Crystal	Space group	Theory	a-axis thermal pressure coefficient at room temperature [MPa/K]	∂Pb/∂T at constant strain at room temperature [MPa/K]	Compressive thermal stress along c per unit temperature rise in a fixed cell at room temperature [MPa/K]
CaGe2O5	Pbam, #55	r2SCAN meta-GGA	3.3	3.0	3.6
Mn7Pd9	I4/mmm, #139	r2SCAN meta-GGA	5.5	5.5	5.2
θ-TaN	P-6m2	r2SCAN meta-GGA	4.3	4.3	4.9
ordered Hf0.5Zr0.5O2	P-4m2, #115	r2SCAN meta-GGA	6.4	6.4	5.4
ordered TiGe0.5Si1.5	Pmmn, #59	r2SCAN meta-GGA	4.1	3.9	3.0
apatite-type Sr10(PO4)6S	-	r2SCAN meta-GGA	2.5	2.5	2.9
MoRu3	P63/mmc	r2SCAN meta-GGA	6.0	6.0	7.5
MnTiO3-I	-	r2SCAN+U	4.4	4.4	4.2
MnFe2Sn3	Cmmm, #65	r2SCAN meta-GGA	3.9	3.8	3.5
B33 HfPt	Cmcm, #63	r2SCAN meta-GGA	4.7	3.3	5.1
BaLu2O4	Pnma, #62	r2SCAN meta-GGA	3.6	3.8	3.5
TaGe2	P6222	r2SCAN meta-GGA	4.4	4.4	5.1